Computed values

scalar-relativistic r2SCAN run on single gas-phase pair of neutral Ru and Rh atoms, most stable electronic state found finished: highest occupied one-electron energy level at an internuclear separation of 1.3 Å = -3.78 eV, highest occupied one-electron energy level at an internuclear separation of 1.4 Å = -3.83 eV, highest occupied one-electron energy level at an internuclear separation of 1.5 Å = -3.88 eV, highest occupied one-electron energy level at an internuclear separation of 1.6 Å = -3.34 eV, highest occupied one-electron energy level at an internuclear separation of 1.8 Å = -4.40 eV, highest occupied one-electron energy level at an internuclear separation of 2 Å = -4.75 eV
scalar-relativistic LDA run on single gas-phase pair of neutral F and Al atoms, vs. Ecm, classical scattering on the repulsive part of V(r), lowest state found (remark: not checked against measurements) finished: diffusion cross-section Q⁽¹⁾ at E = 100 eV = 2.08 Å², diffusion cross-section Q⁽¹⁾ at E = 300 eV = 1.09 Å², diffusion cross-section Q⁽¹⁾ at E = 1000 eV = 0.451 Å², diffusion cross-section Q⁽¹⁾ at E = 3000 eV = 0.180 Å²
harmonic transition-state theory on RPBE//rev-vdW-DF2 run on cyclo[C(CHCH3)CHCHCHCH]* + O* → cyclo[C(CHCH2)CHCHCHCH]* + OH* on Co(0001) finished: 200 °C forward rate constant per site at unit coverages, log10(k/s⁻¹) = 0.9, 300 °C forward rate constant per site at unit coverages, log10(k/s⁻¹) = 2.9, 400 °C forward rate constant per site at unit coverages, log10(k/s⁻¹) = 4.4, log10 of the reverse reaction rate per site in s⁻¹ at unit coverages and 300 °C = 4.7
r2SCAN+rVV10//rev-vdW-DF2 run on solid Mo(C8H10)(CO)3 (C8H10 has SMILES Cc1cccc(C)c1), hypothetical P21/m molecular crystal with 2 formula units in the primitive cell, packing taken from the Cr analog (remark: the same calculation in rev-vdW-DF2 missed its lab check on differences between like compounds; melting and decomposition are ignored) finished: log10 of the vapor pressure in Pa at 25 °C = -3.6, log10 of the vapor pressure in Pa at 75 °C = -0.8, log10 of the vapor pressure in Pa at 125 °C = 1.2, log10 of the vapor pressure in Pa at 175 °C = 2.8, T_sub at a vapor pressure of 1 Torr = 424 K
ωB97M-V/SMD//B3LYP-D4 run on sixth transition state in the aqueous cleavage of the Si-N bond of Si(NH2)2F-NHSiH3 (a cluster model of silicon nitride) by acid hydrolysis with H3O⁺, 3 further explicit waters, etchant at 1 mol/L, associative path; at this point: Si-N breaks finished: Wiberg index of the scissile Si–N bond to the leaving group = 0.09, IAO charge on the central Si atom = 1.89 e, intrinsic atomic orbital (IAO) charge of the departing nitrogen = -1.01 e
r2SCAN meta-GGA run on InGaZnO4 (space group P2/m), Al on Ga's site next to F on O's site, Ga and Zn ordered in rows, charge +1, on the O site with 1 Ga at 1.94 Å and 3 In at 2.21 to 2.23 Å (remark: such values missed their lab check) finished: initial-state O 1s core-level shift (CLS) in binding energy vs. pristine bulk, mean over 2 atoms 2.0 Å from the defect centre = 0.10 eV, initial-state O 1s core-level binding energy shift relative to the pristine crystal for an atom 2.1 Å from the defect center = -0.01 eV, initial-state O 1s core-level binding energy shift relative to the pristine crystal for an atom 2.9 Å from the defect center = 0.53 eV, initial-state O 1s core-level shift (CLS) in binding energy vs. pristine bulk, mean over 2 atoms 3.7 Å from the defect centre = 0.53 eV, initial-state O 1s core-level binding energy shift relative to the pristine crystal for an atom 3.8 Å from the defect center = 0.49 eV
transition-state theory on optB88-vdW//r2SCAN+rVV10 run on OH-terminated amorphous Ta2O5 (4.7 OH nm⁻²), reaction MoCl5 → MoCl4* + Cl* (with one of the surface's O pulled off it and onto the Mo in the product's settled form), surface cell area 1.27 nm², p = 10 Pa (remark: r2SCAN+rVV10 missed its lab check on sticking probabilities; a higher saddle may lie on the way; an upper limit; includes a surface proton's move; no saddle was found; one patch of a glass that a learned potential made; other bonds change too; the slab has a lower form) finished: log10 of the net rate per site in s⁻¹ at 150 °C, for this reaction in the absence of competing ones = 4.2, log10 of the net rate per site in s⁻¹ at 250 °C, for this reaction in the absence of competing ones = 4.1, log10 of the net rate per site in s⁻¹ at 350 °C, for this reaction in the absence of competing ones = 4.1, log10 of the net rate per site in s⁻¹ at 450 °C, for this reaction in the absence of competing ones = 3.7
r2SCAN+rVV10 run on α-quartz SiO2(0001) (9.7 geminal silanols per nm²) with adsorbed BF3, adsorbed without dissociation, 0.70/nm² finished: surface deformation energy = 0.46 eV, deformation energy of the adsorbate = 1.06 eV, interaction term of the adsorption energy, with adsorbate and surface in their deformed geometries = -2.18 eV, dispersion component of the adsorption energy from the nonlocal correlation functional = -0.17 eV, ZPE change on adsorption = 0.03 eV, maximum harmonic frequency of the adsorbate = 1279 cm⁻¹
RPBE-D3//r2SCAN+rVV10 run on pyrrole adsorbed on fluorinated monoclinic HfO2(-111), with 18.3 F per nm², adsorbed without dissociation, 0.76/nm² (remark: not checked against measurements; the surface is metastable, as it has a lower form; a bond of the surface opens) finished: electronic adsorption energy ΔE_ads, exothermic negative = -0.54 eV
RPBE ΔSCF on r2SCAN+rVV10 geometries run on bare Cu(111), surface Cu atom (bonded to 9 Cu, and to C of the adsorbate; 0.2 Å above the adsorbate-free surface's top heavy atom; one of 2 alike) beside intact adsorbed hexafluorobutadiene, coverage 1.14 per nm² (remark: its lab check passed, but had no case like this) finished: EB(Cu 2p3/2) (EF = 0, calibrated to one experimental line) = 932.84 eV, Cu 2p3/2 chemical shift referenced to the substrate's own Cu 2p3/2 line = 0.03 eV
optB88-vdW//r2SCAN+rVV10 run on a-Si3N4 with 4.3 NH2/nm² and 4.3 NH/nm², reaction Mo(CO)6 → MoC6O6(NH2)* (in which the surface's Si-N bond parts, with what it took from the surface in brackets) at a full inhibitor layer of hexafluoroacetylacetone (enol) (bound by Hhfac + NH2* → C5HO2F6* + NH3; 1.7 per nm²), less one molecule per cell,, lateral cell area: 1.16 nm² (remark: not checked against measurements; its edge-sharing tetrahedra may be unusually reactive; one patch of a glass that a learned potential made; the slab has a lower form) finished: transition-state energy referenced to the reactants at infinite separation = 0.54 eV, energy barrier with respect to the adsorbed state = 1.43 eV, change in transition-state energy on inhibition, inhibited minus uninhibited, most favourable site on each surface = -0.36 eV, reaction energy from the separated reactants to the adsorbed products = -0.67 eV
binary-encounter-Bethe (BEB) theory on Hartree-Fock orbitals with an ωB97M-V threshold run on gaseous GeBrI2, name: bromodiiodogermyl radical (remark: not checked against measurements) finished: σ_ion (total, electron impact, 10 eV) = 0.209 Å², σ_ion (total, electron impact, 12 eV) = 1.44 Å², σ_ion (total, electron impact, 15 eV) = 4.73 Å², σ_ion (total, electron impact, 20 eV) = 9.31 Å², σ_ion (total, electron impact, 30 eV) = 14.3 Å², σ_ion (total, electron impact, 50 eV) = 17.2 Å²